{"formula": "Zr6AuP2", "sg": "P-62m, No. 189", "xc": "DFT (PBEsol)", "calculated bandgap [eV]": 0.0}
{"formula": "LuSc2AlN4", "sg": "R3m, No. 160", "xc": "hybrid DFT (HSE06)", "calculated bandgap [eV]": 1.2}
{"formula": "Zr4AlC2P", "sg": "P-6m2, No. 187", "xc": "hybrid DFT (HSE06)", "calculated bandgap [eV]": 0.0}
{"formula": "2H-YCuO2", "case": "+2.4% shear strain between [11-20] and [1-100]", "xc": "WC", "calculated bandgap [eV]": 2.6, "experiment": "unstrained YCuO2 (phase not stated): optical gap 3.5 eV"}
{"formula": "LuMoO4I", "sg": "C2/m, No. 12", "xc": "optB88-vdW", "calculated bandgap [eV]": 0.4}
{"formula": "Co3Ir", "sg": "P-6m2, No. 187", "xc": "r2SCAN+rVV10", "calculated bandgap [eV]": 0.0}
{"formula": "In3AlN3Sb", "sg": "Pmm2, No. 25", "xc": "DFT (r2SCAN)", "calculated bandgap [eV]": 0.0}
{"formula": "IrCoAl2", "sg": "Fm-3m, No. 225", "case": "on the lattice of IrRhAl2", "xc": "hybrid DFT (HSE06)", "calculated bandgap [eV]": 0.0}
{"formula": "Cd3Ga3Bi3SeS2", "sg": "Cm, No. 8", "xc": "hybrid DFT (HSE06)", "calculated bandgap [eV]": 0.0}
{"formula": "TaTiRu3Co3", "sg": "P4mm, No. 99", "xc": "DFT (r2SCAN)", "calculated bandgap [eV]": 0.0}
{"formula": "Ti5Au", "sg": "Cmmm, No. 65", "xc": "r2SCAN+SOC", "calculated bandgap [eV]": 0.0}
{"formula": "Sn2Te5", "sg": "C2/m", "xc": "r2SCANh", "calculated bandgap [eV]": 1.1}
{"formula": "ZnSiAsP", "sg": "I2_12_12_1, No. 24", "xc": "DFT (r2SCAN)", "calculated bandgap [eV]": 1.4}
{"formula": "MgZnS2", "sg": "Pmmn", "xc": "hybrid DFT (HSE06)", "calculated bandgap [eV]": 2.1}
{"formula": "BaSrCdAs2", "sg": "Cmc2_1, No. 36", "xc": "DFT (PBEsol)", "calculated bandgap [eV]": 0.6}
{"formula": "Cs2HgSnS4", "sg": "C2, No. 5", "xc": "hybrid DFT (HSE06)", "calculated bandgap [eV]": 2.9}
{"formula": "ZnIn3AsS4", "sg": "P1, No. 1", "xc": "DFT (PBEsol)", "calculated bandgap [eV]": 1.2}
{"formula": "Al2PAs", "sg": "P-4m2, No. 115", "case": "-1% biaxial strain in the (110) plane", "xc": "hybrid DFT (HSE06)", "calculated bandgap [eV]": 2.1}
{"formula": "In4Al2AsBi5", "sg": "P3m1", "case": "on the lattice of In4Al2AsSb5", "xc": "DFT (PBEsol)", "calculated bandgap [eV]": 0.0}
{"formula": "TaNb6Ag", "sg": "Pm-3, No. 200", "xc": "BEEF-vdW", "calculated bandgap [eV]": 0.0}
{"formula": "Zr2HfN", "sg": "P6_3/mmc, No. 194", "case": "on the lattice of Zr2TiN", "xc": "r2SCAN+D3(BJ)-ATM", "calculated bandgap [eV]": 0.0}
{"formula": "Pd6Ag2B", "sg": "Fm-3m, No. 225", "xc": "hybrid DFT (HSE06)", "calculated bandgap [eV]": 0.0}
{"formula": "Ca4B2O6BrCl", "sg": "P3m1", "xc": "DFT (PBEsol)", "calculated bandgap [eV]": 3.5}
{"formula": "Rb2P3N3", "sg": "Fmmm, No. 69", "xc": "r2SCAN+D3(BJ)", "calculated bandgap [eV]": 0.4}
{"formula": "AuPdSn", "sg": "P4/nmm, No. 129", "case": "on the lattice of AuInSn", "xc": "vdW-DF-C09", "calculated bandgap [eV]": 0.0}
{"formula": "SrCaMgPBi", "sg": "Cmc2_1, No. 36", "xc": "DFT (LDA)", "calculated bandgap [eV]": 0.6}
{"formula": "Mg2SeTe", "sg": "P3m1, No. 156", "xc": "hybrid DFT (HSE06)", "calculated bandgap [eV]": 2.7}
{"formula": "BeZnSe2", "sg": "I-42d, No. 122", "xc": "DD-RSH-CAM", "calculated bandgap [eV]": 4.1}
{"formula": "CaMg2PAs", "sg": "P3m1, No. 156", "xc": "hybrid DFT (HSE06)", "calculated bandgap [eV]": 2.0}
{"formula": "In3Ga3N2P2As2", "sg": "P1, No. 1", "xc": "DFT (PBEsol)", "calculated bandgap [eV]": 0.0}
{"formula": "KMg4Sb3", "sg": "P4/mmm", "xc": "hybrid DFT (HSE06)", "calculated bandgap [eV]": 1.1}
{"formula": "CdHgSe2", "sg": "Cm, No. 8", "case": "-0.75% biaxial strain in the (001) plane", "xc": "DFT (PBEsol)", "calculated bandgap [eV]": 0.0}